DLPNO-CCSD(T)/CBS//B3LYP-D4 plus ωB97M-V/SMD solvation run on aqueous cleavage of the Si-H bond of SiH(SiH3)2-H (a cluster model of silicon) by HF with H3O⁺, with 3 extra waters treated explicitly, 1 mol L⁻¹ preassembled etchant, direct pathway involving no adduct (remark: this method missed its lab check) finished: ΔG(separated reactants → reactant complex) at 25 °C = 35.1 kJ mol⁻¹, activation free energy ΔG‡ for Si–H scission with Si–F bond formation and 3 H transfers at 25 °C (referenced to infinitely separated reactants) = 112.6 kJ mol⁻¹, ΔG of the product complex vs. separated reactants (25 °C) = -30.6 kJ mol⁻¹
PBE0-D3(BJ)/SMD//B3LYP-D4 run on aqueous cleavage of the Si-Si bond of Si(SiH3)(CH3)(OH)-SiH3 (a cluster model of silicon with carbon) by HF, associative pathway, 3 additional explicit waters, etchant concentration 1 mol/L (remark: this method missed its lab check) finished: ΔG(separated reactants → reactant complex) at 25 °C = 14.8 kJ mol⁻¹, ΔG(separated reactants → TS1) for Si-F formation with 2 H transfers at 25 °C = 76.1 kJ mol⁻¹, Gibbs free energy of the intermediate (adduct) relative to the separated reactants at 25 °C = 70.0 kJ mol⁻¹, ΔG(TS2) vs. separated reactants (Si–Si cleavage, 2 H transfers, 25 °C) = 89.5 kJ mol⁻¹, ΔG of the product complex vs. separated reactants (25 °C) = -79.9 kJ mol⁻¹
ωB97M-V/C-PCM//B3LYP-D4 run on the aqueous cleavage of the Zr-N bond of Zr(OH)3-NHZr(OH)3 (a cluster model of the oxidised surface of a nitride of Zr) by water, 3 further explicit waters, in pure water, hydrolysis (remark: this method missed its lab check; includes the metal's uptake of water; the metal may hold too few waters; forms with a further bridge, which can be much lower, were left out) finished: ΔG(separated reactants → reactant complex) at 25 °C = -179.0 kJ mol⁻¹, ΔG of the product complex vs. separated reactants (25 °C) = -242.3 kJ mol⁻¹
LC-ωPBE-D3(BJ)/SMD//B3LYP-D4 run on the aqueous cleavage of the Ga-O bond of Ga(OH)2(H2O)-OSi(OH)3 (a cluster model of a silicate of Ga) by HF2⁻, 3 further explicit waters, etchant at 1 mol/L, a path on which the metal first binds the new group (remark: this method missed its lab check; includes the metal's uptake of water; the metal may hold too few waters; forms with a further bridge, which can be much lower, were left out) finished: ΔG(separated reactants → reactant complex) at 25 °C = -12.9 kJ mol⁻¹, relative Gibbs energy of TS1 (Ga-F bond forming and H transfer, 25 °C, separated reactants taken as zero) = 11.6 kJ mol⁻¹, ΔG of the first intermediate (bond unbroken, new non-aqua ligand on the metal) vs. separated reactants at 25 °C = -31.0 kJ mol⁻¹, Gibbs energy of the Ga–F bond-forming transition state (TS2) at 25 °C measured from the reactants at infinite separation = 3.5 kJ mol⁻¹, Gibbs energy of the 2nd intermediate with respect to the infinitely separated reactants at 25 °C (bond retained, new group other than water coordinated to the metal) = -35.0 kJ mol⁻¹, Gibbs energy ΔG of transition state 3 (hydrogen transfer step) with respect to infinitely separated reactants at 25 °C = -1.7 kJ mol⁻¹
ωB97M-V/SMD//B3LYP-D4 run on Ga-As bond breaking by acid hydrolysis (H3O⁺, aqueous) in the Ga(OH)2(H2O)-AsH2 cluster model of GaAs, hydrolysis in 1 M etchant with 2 extra explicit solvent waters (remark: this method missed its lab check; includes the metal's uptake of water; the metal may hold too few waters) finished: ΔG(separated reactants → reactant complex) at 25 °C = -22.8 kJ mol⁻¹, Gibbs energy of the first transition state relative to the separated reactants (3 H transfers, 25 °C) = 49.9 kJ/mol, ΔG(separated reactants → intermediate) at 25 °C (bond intact, no new groups on the metal other than aqua ligands) = 12.9 kJ mol⁻¹, ΔG of the product complex vs. separated reactants (25 °C) = -1.6 kJ mol⁻¹
LC-ωPBE-D3(BJ)/SMD//B3LYP-D4 run on Ge–O scission by OH⁻(aq) in the GeF3-OSiH3 cluster representing the oxide of SiGe, associative pathway, 3 additional explicit waters, etchant concentration 1 mol/L (remark: this method missed its lab check) finished: ΔG(separated reactants → reactant complex) at 25 °C = 42.0 kJ mol⁻¹, G_rel of the 1st intermediate (adduct, T = 25 °C, referenced to separated reactants) = -111.6 kJ mol⁻¹, Gibbs energy of the Ge–O bond-forming transition state (TS2) at 25 °C measured from the reactants at infinite separation = -98.0 kJ mol⁻¹, free energy of intermediate 2 (an adduct) with respect to the isolated reactants at 25 °C = -113.2 kJ mol⁻¹, TS3 Gibbs energy vs. free reactants (2 H transfers, 25 °C) = -83.1 kJ mol⁻¹, Gibbs free energy of the third intermediate (adduct) relative to the separated reactants at 25 °C = -96.1 kJ mol⁻¹
ωB97M-V/SMD//B3LYP-D4 run on oxidation of the Ge–Si bond in the SiGe cluster model Ge(SiH3)(OH)2-SiH3 by HO2⁻ in water, 1 further explicit water, etchant at 1 mol/L, multistep oxidation (remark: this method missed its lab check; with so few waters the separated reactants lie too high, so the etchant seems too reactive) finished: ΔG(separated reactants → reactant complex) at 25 °C = 6.5 kJ mol⁻¹, free energy of the Si–O bond-forming transition state TS1 relative to the isolated reactants at 25 °C = 13.4 kJ mol⁻¹, relative Gibbs free energy of Int1 (bond unbroken, 25 °C, separated reactants = 0) = -20.9 kJ mol⁻¹, Gibbs free energy of the second intermediate (bond cleaved, nothing in its place) relative to the separated reactants at 25 °C = -31.5 kJ mol⁻¹, Gibbs energy of the third transition state relative to the separated reactants (Ge-O forms and O-O breaks, 25 °C) = 6.7 kJ/mol, ΔG of the product complex vs. separated reactants (25 °C) = -462.1 kJ mol⁻¹
ωB97M-V/SMD//B3LYP-D4 run on aqueous cleavage of the Si-Si bond of SiH(OH)-SiH2 in the ring SiH(OH)(SiH2)4 (a cluster model of amorphous silicon) by F⁻, associative pathway, 3 additional explicit waters, etchant concentration 1 mol/L (remark: this method missed its lab check) finished: ΔG(separated reactants → reactant complex) at 25 °C = 20.8 kJ mol⁻¹, free energy of the Si–F bond-forming transition state TS1 relative to the isolated reactants at 25 °C = 30.7 kJ mol⁻¹, G_rel of the 1st intermediate (adduct, T = 25 °C, referenced to separated reactants) = 27.0 kJ mol⁻¹, Gibbs free energy of TS2 (Si–Si bond cleavage) relative to the separated reactants at 25 °C = 36.4 kJ mol⁻¹, Gibbs free energy change at 25 °C from the separated reactants to the second intermediate, with the bond broken and a new group bonded to the central atom = 25.0 kJ mol⁻¹, Gibbs energy ΔG of transition state 3 (hydrogen transfer step) with respect to infinitely separated reactants at 25 °C = 28.7 kJ mol⁻¹
r²SCAN-D4/SMD//B3LYP-D4 run on the aqueous cleavage of the Si-O bond of Si(OH)3-OPO(OH)2 (a cluster model of phosphosilicate glass) by OH⁻, 3 further explicit waters, etchant at 1 mol/L, associative path (remark: this method missed its lab check) finished: ΔG(separated reactants → reactant complex) at 25 °C = -99.2 kJ mol⁻¹, relative Gibbs energy of TS1 (Si-O bond forming and H transfer, 25 °C, separated reactants taken as zero) = -54.9 kJ mol⁻¹, Gibbs free energy of the intermediate (adduct) relative to the separated reactants at 25 °C = -57.1 kJ mol⁻¹, ΔG_TS2 relative to the free reactants (Si-O breaking, T = 25 °C) = -52.7 kJ mol⁻¹, ΔG of the product complex vs. separated reactants (25 °C) = -92.5 kJ mol⁻¹
LC-ωPBE-D3(BJ)/SMD//B3LYP-D4 run on aqueous Hf-O scission with H2PO4⁻ as the etching species (Hf(OH)3-OHf(OH)3 cluster for HfO2), 3 additional explicit water molecules, 1 M etchant, pathway in which the metal first binds the incoming group (remark: this method missed its lab check; includes the metal's uptake of water; the metal may hold too few waters; forms with a further bridge, which can be much lower, were left out) finished: ΔG(separated reactants → reactant complex) at 25 °C = -59.5 kJ mol⁻¹, ΔG of the first intermediate (bond unbroken, new non-aqua ligand on the metal) vs. separated reactants at 25 °C = -79.0 kJ mol⁻¹, Gibbs energy of the 2nd intermediate with respect to the infinitely separated reactants at 25 °C (bond retained, new group other than water coordinated to the metal) = -129.7 kJ mol⁻¹, TS3 Gibbs energy vs. free reactants (2 H transfers, 25 °C) = -79.8 kJ mol⁻¹, ΔG of INT3 vs. separated reactants (bond intact, new ligand other than H2O on the metal, 25 °C) = -116.0 kJ mol⁻¹, ΔG‡ of TS4 (Hf–O bond scission) measured from the separated reactants at 25 °C = -58.9 kJ mol⁻¹
r²SCAN-D4/SMD//B3LYP-D4 run on aqueous cleavage of the Si-O bond of SiH2(SiH3)-OH (a cluster model of silicon) by HF2⁻, associative pathway, 3 additional explicit waters, etchant concentration 1 mol/L (remark: this method missed its lab check) finished: ΔG(separated reactants → reactant complex) at 25 °C = 13.0 kJ mol⁻¹, free energy of the Si–F bond-forming transition state TS1 relative to the isolated reactants at 25 °C = 48.0 kJ mol⁻¹, Gibbs free energy of the intermediate (adduct) relative to the separated reactants at 25 °C = 28.0 kJ mol⁻¹, ΔG(TS2, Si–O cleavage + 2 H transfers) vs. separated reactants at 25 °C = 35.6 kJ mol⁻¹, ΔG of the product complex vs. separated reactants (25 °C) = -3.6 kJ mol⁻¹
ωB97M-V/SMD//B3LYP-D4 run on HF-facilitated splitting of the Si–N linkage of Si(OH)3-NH2 (a molecular model of silicon nitride) by water in aqueous media, associative pathway, 3 additional explicit waters, etchant concentration 1 mol/L (remark: this method missed its lab check) finished: ΔG(separated reactants → reactant complex) at 25 °C = 3.3 kJ mol⁻¹, free energy of the Si–O bond-forming transition state TS1 relative to the isolated reactants at 25 °C = 13.5 kJ mol⁻¹, Gibbs free energy of the intermediate (adduct) relative to the separated reactants at 25 °C = -3.0 kJ mol⁻¹, G_rel of transition state 2 (H transfer and Si–N bond rupture, 25 °C, zero at the isolated reactants) = 7.5 kJ mol⁻¹, ΔG of the product complex vs. separated reactants (25 °C) = -59.5 kJ mol⁻¹
ωB97M-V/SMD//B3LYP-D4 run on NH3-induced scission of the Si–O linkage of Si(OH)3-OH in the aqueous phase, associative pathway, 3 additional explicit waters, etchant concentration 1 mol/L (remark: this method missed its lab check) finished: ΔG(separated reactants → reactant complex) at 25 °C = 12.6 kJ mol⁻¹, free energy of the Si–N bond-forming transition state TS1 relative to the isolated reactants at 25 °C = 54.1 kJ mol⁻¹, G_rel of the 1st intermediate (adduct, T = 25 °C, referenced to separated reactants) = 41.7 kJ mol⁻¹, free energy of intermediate 2 (an adduct) with respect to the isolated reactants at 25 °C = 110.5 kJ mol⁻¹, ΔG of the product complex vs. separated reactants (25 °C) = 45.0 kJ mol⁻¹
PBE0-D3(BJ)/SMD//B3LYP-D4 run on aqueous reaction SiF2NH(SiH2NH)2 (ring cluster model of silicon nitride) + H3O⁺ with acid hydrolysis of the Si–N bond at SiF2-NH, associative pathway, 3 additional explicit waters, etchant concentration 1 mol/L (remark: this method missed its lab check) finished: ΔG(separated reactants → reactant complex) at 25 °C = 32.6 kJ mol⁻¹, free energy of the Si–O bond-forming transition state TS1 relative to the isolated reactants at 25 °C = 63.9 kJ mol⁻¹, G_rel of the 1st intermediate (adduct, T = 25 °C, referenced to separated reactants) = 48.1 kJ mol⁻¹, free energy of intermediate 2 (an adduct) with respect to the isolated reactants at 25 °C = 47.7 kJ mol⁻¹, TS3 Gibbs energy vs. free reactants (2 H transfers, 25 °C) = 54.6 kJ mol⁻¹, Gibbs free energy of the third intermediate (adduct) relative to the separated reactants at 25 °C = 17.1 kJ mol⁻¹
ωB97M-V/C-PCM//B3LYP-D4 run on the aqueous cleavage of the Si-O bond of Si(OH)F2-OSiH3 (a cluster model of SiO2) by acid hydrolysis with H3O⁺, 3 further explicit waters, etchant at 1 mol/L, associative path (remark: this method missed its lab check; probably too high, as the hydronium must stay beside the bond) finished: ΔG(separated reactants → reactant complex) at 25 °C = 41.7 kJ mol⁻¹, free energy of the Si–O bond-forming transition state TS1 relative to the isolated reactants at 25 °C = 66.4 kJ mol⁻¹, G_rel of the 1st intermediate (adduct, T = 25 °C, referenced to separated reactants) = 60.6 kJ mol⁻¹, relative Gibbs energy of TS2 (hydrogen transfer, 25 °C, separated reactants as zero) = 83.0 kJ mol⁻¹, free energy of intermediate 2 (an adduct) with respect to the isolated reactants at 25 °C = 76.5 kJ mol⁻¹, Gibbs free energy of the third intermediate (adduct) relative to the separated reactants at 25 °C = 77.6 kJ mol⁻¹
r²SCAN-D4/SMD//B3LYP-D4 run on the aqueous cleavage of the Ge-H bond of GeH2(SiH3)-H (a cluster model of SiGe) by HF2⁻, 3 further explicit waters, etchant at 1 mol/L, direct path with no adduct (remark: this method missed its lab check) finished: ΔG(separated reactants → reactant complex) at 25 °C = 28.2 kJ mol⁻¹, ΔG_TS relative to the free reactants at 25 °C (Ge–F formed, Ge–H broken, H transferred) = 117.2 kJ mol⁻¹, ΔG of the product complex vs. separated reactants (25 °C) = 18.4 kJ mol⁻¹
r²SCAN-D4/SMD//B3LYP-D4 run on the aqueous cleavage of the Si-N bond of Si(OSiH3)(NH2)2-NHSiH3 (a cluster model of silicon oxynitride) by HF2⁻, 3 further explicit waters, etchant at 1 mol/L, associative path (remark: this method missed its lab check) finished: ΔG(separated reactants → reactant complex) at 25 °C = 21.3 kJ mol⁻¹, free energy of the Si–F bond-forming transition state TS1 relative to the isolated reactants at 25 °C = 34.6 kJ mol⁻¹, G_rel of the 1st intermediate (adduct, T = 25 °C, referenced to separated reactants) = -40.3 kJ mol⁻¹, free energy of intermediate 2 (an adduct) with respect to the isolated reactants at 25 °C = 39.0 kJ mol⁻¹, Gibbs free energy of the third intermediate (adduct) relative to the separated reactants at 25 °C = 3.5 kJ mol⁻¹, ΔG‡ of TS4 (Si–N bond scission) measured from the separated reactants at 25 °C = 23.1 kJ mol⁻¹
LC-ωPBE-D3(BJ)/SMD//B3LYP-D4 run on HF-assisted [B(OH)2F-F]⁻ + H2O reaction (B–F bond cleavage, aqueous), extra explicit H2O: 3, etchant: 1 mol/L, mechanism: dissociative (remark: this method missed its lab check) finished: ΔG(separated reactants → reactant complex) at 25 °C = 19.5 kJ mol⁻¹, Gibbs energy of the first transition state relative to the separated reactants (B-F breaks and H transfer, 25 °C) = 70.0 kJ/mol, intermediate-state free energy ΔG measured from the separate reactants at 25 °C (bond ruptured, nothing bound in its place) = 43.6 kJ mol⁻¹, Gibbs free energy ΔG at 25 °C of the second transition state, in which the B–O bond forms and hydrogen is transferred, referenced to infinitely separated reactants = 57.5 kJ mol⁻¹, ΔG of the product complex vs. separated reactants (25 °C) = 38.2 kJ mol⁻¹
ωB97M-V/C-PCM//B3LYP-D4 run on the aqueous cleavage of the Si-Si bond of Si(SiH3)(OH)2-SiH3 (a cluster model of silicon) by F⁻ with NH4⁺, 3 further explicit waters, etchant at 1 mol/L, its parts already together, associative path (remark: this method missed its lab check) finished: ΔG(separated reactants → reactant complex) at 25 °C = 10.8 kJ mol⁻¹, free energy of the Si–F bond-forming transition state TS1 relative to the isolated reactants at 25 °C = 36.7 kJ mol⁻¹, G_rel of the 1st intermediate (adduct, T = 25 °C, referenced to separated reactants) = 21.8 kJ mol⁻¹, Gibbs free energy of TS2 (Si–Si bond cleavage) relative to the separated reactants at 25 °C = 37.9 kJ mol⁻¹, Gibbs free energy change at 25 °C from the separated reactants to the second intermediate, with the bond broken and a new group bonded to the central atom = 22.8 kJ mol⁻¹, Gibbs energy ΔG of transition state 3 (hydrogen transfer step) with respect to infinitely separated reactants at 25 °C = 27.8 kJ mol⁻¹
PBE0-D3(BJ)/SMD//B3LYP-D4 run on wet-etch step in which H3PO4 in water breaks the Ga-P bond of the GaP cluster model Ga(OH)2(H2O)-PH2, 3 additional explicit water molecules, 1 M etchant, pathway in which the metal first binds the incoming group (remark: this method missed its lab check; includes the metal's uptake of water; the metal may hold too few waters) finished: ΔG(separated reactants → reactant complex) at 25 °C = -30.4 kJ mol⁻¹, free energy of the Ga–O bond-forming transition state TS1 relative to the isolated reactants at 25 °C = -1.6 kJ mol⁻¹, ΔG of the first intermediate (bond unbroken, new non-aqua ligand on the metal) vs. separated reactants at 25 °C = -48.4 kJ mol⁻¹, ΔG‡ of TS2 (2 H transfers) measured from the separated reactants at 25 °C = 11.7 kJ mol⁻¹, Gibbs energy of the 2nd intermediate with respect to the infinitely separated reactants at 25 °C (bond retained, new group other than water coordinated to the metal) = -19.1 kJ mol⁻¹, ΔG of the product complex vs. separated reactants (25 °C) = -38.0 kJ mol⁻¹
PBE0-D3(BJ)/SMD//B3LYP-D4 run on the aqueous cleavage of the Si-N bond of Si(NH2)3-N(SiH3)2 (a cluster model of silicon nitride) by water (helped by NH3), 3 further explicit waters, etchant at 1 mol/L, associative path (remark: this method missed its lab check) finished: ΔG(separated reactants → reactant complex) at 25 °C = 13.9 kJ mol⁻¹, relative Gibbs energy of TS1 (Si-O bond forming and H transfer, 25 °C, separated reactants taken as zero) = 60.0 kJ mol⁻¹, G_rel of the 1st intermediate (adduct, T = 25 °C, referenced to separated reactants) = 59.0 kJ mol⁻¹, relative Gibbs energy of TS2 (hydrogen transfer, 25 °C, separated reactants as zero) = 59.2 kJ mol⁻¹, free energy of intermediate 2 (an adduct) with respect to the isolated reactants at 25 °C = 8.0 kJ mol⁻¹, Gibbs free energy of the third intermediate (adduct) relative to the separated reactants at 25 °C = 36.7 kJ mol⁻¹
ωB97M-V/SMD//B3LYP-D4 run on Al-Sb bond oxidation in an aqueous medium with H2O2 as the oxidizing agent (AlSb represented by an Al(OH)2(H2O)-SbH2 cluster), 3 additional explicit water molecules, 1 M etchant, stepwise oxidation (remark: this method missed its lab check; includes the metal's uptake of water; the metal may hold too few waters) finished: ΔG(separated reactants → reactant complex) at 25 °C = -1.3 kJ mol⁻¹, free energy of the Al–O bond-forming transition state TS1 relative to the isolated reactants at 25 °C = 13.4 kJ mol⁻¹, ΔG of the first intermediate (bond unbroken, new non-aqua ligand on the metal) vs. separated reactants at 25 °C = 11.1 kJ mol⁻¹, ΔG‡ of TS2 (3 H transfers) measured from the separated reactants at 25 °C = 34.1 kJ mol⁻¹, Gibbs energy of the 2nd intermediate with respect to the infinitely separated reactants at 25 °C (bond retained, new group other than water coordinated to the metal) = 0.6 kJ mol⁻¹, Gibbs energy of the third transition state relative to the separated reactants (Sb-O forms, Al-Sb breaks, O-O breaks and H transfer, 25 °C) = 46.3 kJ/mol
PBE0-D3(BJ)/SMD//B3LYP-D4 run on the aqueous cleavage of the Si-Si bond of Si(OH)3-SiH3 (a cluster model of silicon) by HF, 6 further explicit waters, etchant at 1 mol/L, associative path (remark: this method missed its lab check) finished: ΔG(separated reactants → reactant complex) at 25 °C = 12.7 kJ mol⁻¹, free energy of the Si–F bond-forming transition state TS1 relative to the isolated reactants at 25 °C = 58.7 kJ mol⁻¹, Gibbs free energy of the intermediate (adduct) relative to the separated reactants at 25 °C = 49.9 kJ mol⁻¹, Gibbs free energy of TS2 (Si–Si cleavage and H transfer) relative to the separated reactants at 25 °C = 74.5 kJ mol⁻¹, ΔG of the product complex vs. separated reactants (25 °C) = -94.5 kJ mol⁻¹
LC-ωPBE-D3(BJ)/SMD//B3LYP-D4 run on Si–Si bond scission by OH⁻ in water for the silicon model cluster Si(OH)3–SiH3, associative pathway, 2 additional explicit waters, etchant concentration 1 mol/L (remark: this method missed its lab check) finished: ΔG(separated reactants → reactant complex) at 25 °C = -21.1 kJ mol⁻¹, relative Gibbs energy of TS1 (Si-O bond forming and H transfer, 25 °C, separated reactants taken as zero) = 27.0 kJ mol⁻¹, G_rel of the 1st intermediate (adduct, T = 25 °C, referenced to separated reactants) = 9.0 kJ mol⁻¹, Gibbs free energy of TS2 (Si–Si bond cleavage) relative to the separated reactants at 25 °C = 20.4 kJ mol⁻¹, Gibbs free energy change at 25 °C from the separated reactants to the second intermediate, with the bond broken and a new group bonded to the central atom = -11.3 kJ mol⁻¹, Gibbs energy ΔG of transition state 3 (hydrogen transfer step) with respect to infinitely separated reactants at 25 °C = -11.4 kJ mol⁻¹